Crystal, Case, Functional, Remark, Internal bias voltage at zero displacement field (top minus bottom electron barrier height) [V]
"MFM capacitor at V = 0 (film: Pca21 ZrO2 (111), both electrodes: Ru (0001))", "6 cation planes thick, hcp Ru strained to fit the film, abrupt single-domain model, polarization counted from cubic fluorite, with 1/2 O removed and 1/2 F added for each outermost cation at its top interface", LDA on r2SCAN+rVV10 geometries, "not checked against measurements; such voltages were far off in lab checks, mostly with the wrong sign", -0.13
a shorted capacitor of polar (Pca21) Hf0.5Zr0.5O2 (001) between O-ended RuO2(100) electrodes, "8 cation planes thick, ordered alloy, rutile RuO2 strained to fit the film, abrupt single-domain model, polarization counted from cubic fluorite, with 1 O removed for each outermost cation at its top interface", TASK on r2SCAN+rVV10 geometries, "not checked against measurements; an electrode reconstructed; sensitive to spin; such voltages were far off in lab checks, mostly with the wrong sign", -0.58
"MFM capacitor at V = 0 (film: Pca21 Hf0.5Zr0.5O2 (001), both electrodes: W (110))", "8 cation monolayers, ordered alloy, bcc W epitaxially strained to the film, abrupt interfaces, single domain, cubic fluorite reference for P, O added at the top interface (added atoms per outermost cation = 1/2)", LDA on r2SCAN+rVV10 geometries, "not checked against measurements; such voltages were far off in lab checks, mostly with the wrong sign", -0.19
"MFM capacitor at V = 0 (film: Pca21 Hf0.5Zr0.5O2 (111), both electrodes: Ru (0001))", "6 cation planes thick, ordered alloy, hcp Ru strained to fit the film, abrupt single-domain model, polarization counted from cubic fluorite, with Mo in place of all the outermost cations and 1 O added for each outermost cation at its top interface", TASK on r2SCAN+rVV10 geometries, "not checked against measurements; rough, as the potential in the film isn't linear; such voltages were far off in lab checks, mostly with the wrong sign", 0.47
a shorted capacitor of polar (Pca21) Hf0.5Zr0.5O2 (001) between Mo(110) electrodes, "8 cation planes thick, ordered alloy, bcc Mo strained to fit the film, abrupt single-domain model, polarization counted from cubic fluorite, with Al in place of the metal of the electrode's first plane at its top interface", r2SCAN+rVV10, "not checked against measurements; an electrode reconstructed; such voltages were far off in lab checks, mostly with the wrong sign", -0.60
"MFM capacitor at V = 0 (film: Pca21 HfO2 (111), both electrodes: Ru (0001))", "6 cation planes thick, hcp Ru strained to fit the film, abrupt single-domain model, polarization counted from cubic fluorite, with 1/2 O removed and 1/2 F added for each outermost cation at its top interface", LDA on r2SCAN+rVV10 geometries, "not checked against measurements; such voltages were far off in lab checks, mostly with the wrong sign", -0.15